Simulation summary

With DFT (r2SCAN), we obtain for the 90 O atoms in non-crystalline In–Ga–Zn oxide with [In]:[Ga]:[Zn] = 1:1:2 (defect-free, quenched sample 3) (remark: not checked against measurements; a learned potential made the glass) a standard deviation of per-atom O 1s binding-energy shifts in the initial-state approximation of 0.37 eV, a most negative initial-state O 1s XPS chemical shift from the mean binding energy of -0.82 eV and a max. initial-state O 1s BE shift (vs. the mean of these O atoms) of 0.84 eV.
With PBEsol on HSE06 geometries, we obtain for the mean line of the regular O atoms inside the amorphous ZrO2 in a stack of amorphous ZrO2 film on amorphous SiO2 (remark: one small model of the interface) a site-to-site standard deviation of the initial-state O 1s binding energy shift of 0.23 eV.
With PBEsol on r²SCAN geometries, we obtain for the mean line of the regular O atoms 3 to 5.5 Å from the metal in the amorphous Al2O3 in a stack of amorphous Al2O3 sandwiched between two Ru(0001) electrodes (remark: one small model of the interface; the stack has a lower, rebuilt form) a site-to-site standard deviation of the initial-state O 1s binding energy shift of 0.38 eV.
With PBEsol on HSE06 geometries, we obtain for the mean line of the regular O atoms inside the amorphous InGaZnO4 in a stack of amorphous Al2O3 on amorphous InGaZnO4 (remark: one small model of the interface) a site-to-site standard deviation of the initial-state O 1s binding energy shift of 0.34 eV.
With DFT (r2SCAN), we obtain for the 99 O atoms in amorphous In-Ga-Zn oxide (In:Ga:Zn = 2:1:1) (defect-free, quenched sample 1) (remark: not checked against measurements; a learned potential made the glass) a standard deviation of per-atom O 1s binding-energy shifts in the initial-state approximation of 0.31 eV, a most negative initial-state O 1s XPS chemical shift from the mean binding energy of -0.61 eV and a max. initial-state O 1s BE shift (vs. the mean of these O atoms) of 1.03 eV.
Calculations on the 96 O atoms in underdense amorphous InGaZnO4 of density 5.24 g/cm³ (defect-free, quenched sample 3) with DFT (r2SCAN) (remark: not checked against measurements; a learned potential made the glass) yield a standard deviation of per-atom O 1s binding-energy shifts in the initial-state approximation of 0.45 eV, a most negative initial-state O 1s XPS chemical shift from the mean binding energy of -1.18 eV and a max. initial-state O 1s BE shift (vs. the mean of these O atoms) of 1.15 eV.
Calculations on the 90 O atoms in non-crystalline In–Ga–Zn oxide with [In]:[Ga]:[Zn] = 5:1:6 (defect-free, quenched sample 4) with DFT (r2SCAN) (remark: not checked against measurements; a learned potential made the glass) yield a standard deviation of per-atom O 1s binding-energy shifts in the initial-state approximation of 0.29 eV, a most negative initial-state O 1s XPS chemical shift from the mean binding energy of -0.69 eV and a max. initial-state O 1s BE shift (vs. the mean of these O atoms) of 1.01 eV.
With PBEsol on HSE06 geometries, we obtain for the mean line of the regular O atoms inside the amorphous GeO2 in a stack of GeO2/Ge(001) (remark: one small model of the interface) a site-to-site standard deviation of the initial-state O 1s binding energy shift of 0.15 eV.